Computed values

Q: What does LDA give for Cu3CdZn2O6 [P3m1, no. 156]?
A: The magnetic moment per atom is 0.0 Bohr magnetons per atom.

Task: estimate the PET-MAD-S 1.6 (machine-learned potential) result for AlGaTa2O8 [Cm].
Answer: average volume per atom 12 A^3/atom

Task: estimate the PET-OMat-S (machine-learned potential) result for IrAg7 [Fm-3m, no. 225].
Answer: bulk modulus B0 115 GPa

Task: estimate the GW (G0W0 from HSE06) result for Zn2HgSTe2 [Imm2, no. 44] (in the Cd2HgSTe2 lattice).
Answer: theoretical Eg (direct) 0.968 eV

Task: estimate the rVV10 result for TiMo3S5Te3 [P3m1, no. 156].
Answer: DOS within ~0.4 eV of EF 0.314 states/eV per atom, modulus of rigidity (Hill average) 24.51 GPa, Young's modulus (Voigt–Reuss–Hill average) 62.74 GPa, second-order elastic constant C11 131.2 GPa, second-order elastic constant C12 49.13 GPa and second-order elastic constant C13 14.20 GPa

Q: What does optB88-vdW+SOC give for Rh3PtGa2 [P-3m1, no. 164]?
A: The DOS within ~0.2 eV of EF is 0.571 states/eV per atom.

Q: What does rVV10 give for Pb2ZnO2BrCl [Cm, no. 8]?
A: The electron band mass is 0.46 m0.

Task: estimate the PET-OMat-S+D3(BJ) (machine-learned potential) result for RbAlSi [P63/mmc, no. 194] (in the KAlSi lattice) (remark: without LO-TO splitting).
Answer: highest-frequency Γ mode without LO–TO splitting 443 1/cm

Q: What does B1WC give for CuGa3Bi2Te2 [P-4m2, no. 115] (remark: doubtful: the run may have ended in a false, metastable or unconverged electronic or spin state)?
A: The theoretical energy gap is 0.4 eV.

Task: estimate the r2SCAN result for Ca2Cd3ZnO6 [C2, no. 5] (remark: without LO-TO splitting).
Answer: highest-frequency Γ mode without LO–TO splitting 599 1/cm

Q: What does PBEsol give for Hf2Ti2BiSb [I4mm, no. 107]?
A: The DOS within ~0.4 eV of EF is 0.704 states/eV per atom.

Q: What does r2SCAN give for CaOs2Al3 [P4/mmm, no. 123]?
A: The theoretical energy gap is 0.0 eV.

Task: estimate the PBEsol result for Li3VS3Se [R3m, no. 160].
Answer: highest phonon frequency at q = 0 for the cell used in the calculation 520.5 1/cm

Task: estimate the r2SCAN result for Ag2Ga2GeO6 [C2/m] (at 9 GPa) (remark: without LO-TO splitting).
Answer: highest-frequency Γ mode without LO–TO splitting 663 1/cm

Task: estimate the PBEsol result for Zr2AgZn [P4/mmm].
Answer: second-order elastic constant C13 111.0 GPa, second-order elastic constant C33 147.6 GPa, second-order elastic constant C44 64.94 GPa and Hill-averaged Poisson ratio 0.379

Task: estimate the r2SCAN result for Hf3NbTa4Ge4 [Amm2, no. 38].
Answer: formation enthalpy -0.6 eV atom⁻¹

Task: estimate the RS-DDH result for Rb2K3AuO2Te [Pmm2].
Answer: theoretical energy gap 3.5 eV

Q: What does PBEsol give for Ba2CrSbSO5 [I4mm, no. 107]?
A: The formation enthalpy is -1.9 eV atom⁻¹.

Q: What does PBEsol give for Ag2CdSnTe4 [I-42m]?
A: The modulus of rigidity (Hill average) is 13.37 GPa, the Young's modulus (Voigt–Reuss–Hill average) is 36.48 GPa, the second-order elastic constant C11 is 55.37 GPa, the second-order elastic constant C12 is 39.27 GPa, the second-order elastic constant C13 is 39.29 GPa and the second-order elastic constant C33 is 55.00 GPa.

Q: What does MACE-MPA-0 (machine-learned potential) give for La3YO [Pm-3m, no. 221]?
A: The excess enthalpy over a mechanical mixture of Pm-3m La4O and Pm-3m Y4O is -25.03 meV per atom, the Hill-averaged Poisson ratio is 0.259, the longitudinal wave velocity of the polycrystalline aggregate is 3.933 km/s, the shear sound speed (polycrystalline) is 2.244 km/s and the Debye temperature ΘD from the average sound velocity is 244.8 K.

Task: estimate the PBEsol result for ordered Al0.5In1.5S3 [Cm, no. 8].
Answer: average high-frequency dielectric constant 4.812 and long-wavelength refractive index n∞ averaged over polarisation directions 2.194

Q: What does TASK give for In4GaAsBi4 [Imm2, no. 44]?
A: The DOS within ~0.2 eV of EF is 0.034 states/eV per atom.

Q: What does PBEsol give for ZnIn4P4Se [R3m, no. 160]?
A: The electron band mass is 0.05 m0.

Task: estimate the r²SCAN-L result for magnesium sulfide [R3m, no. 160] (in the MgSe lattice).
Answer: theoretical Eg (direct) 3.235 eV

Task: estimate the HSE06 result for H2Ba2SOI2 [Cm, no. 8].
Answer: theoretical Eg (direct) 4.544 eV

Q: What does PBEsol give for BaMgO2 [P3121, no. 152]?
A: The wavenumber of the lowest-lying optical phonon at the Brillouin zone centre (negative if imaginary) is 76.69 1/cm, the average high-frequency dielectric constant is 3.715, the long-wavelength refractive index n∞ averaged over polarisation directions is 1.927 and the Δn (ne − no) is 0.023.

Q: What does HSE06+D3(BJ) give for beta-arsenic telluride (+1.6% equibiaxial strain in (0001))?
A: The theoretical Eg (direct) is 0.215 eV, the energy relative to the unstrained structure is 4.118 meV per atom and the mean in-plane stress σ∥ (positive = tensile) is 1.569 GPa.
In experiments on unstrained As2Te3 (monoclinic, C2/m), the band gap is 1.0 eV (0 K).

Task: estimate the PET-OMat-S (machine-learned potential) result for GaAl2PSb2 [Imm2, no. 44].
Answer: average volume per atom 27 A^3/atom

Task: estimate the MACE-MPA-0+D3(BJ) (machine-learned potential) result for germanium nitride [P31c, no. 159] (+2.4% strain along the [11-20] axis, no transverse cell relaxation).
Answer: energy relative to the unstrained structure 6.198 meV per atom and axial stress under uniaxial loading (tensile positive) 6.510 GPa

Task: estimate the HSE06 result for CaFe2Si2 [I4/mmm] (-1% uniaxial strain along [100]) (remark: doubtful).
Answer: average volume per atom 17 A^3/atom

Q: What does LDA give for potassium bifluoride [R-3m, no. 166]?
A: The average high-frequency dielectric constant is 1.724, the long-wavelength refractive index n∞ averaged over polarisation directions is 1.313 and the Δn (ne − no) is 0.040.
In the lab, KHF2 (I4/mcm) shows a refractive index of 1.342 (single crystal, at 589 nm, along c).

Q: What does HSE06 give for Ca2Mg3Pd2 [C2/m, no. 12]?
A: The bulk modulus B0 is 46 GPa.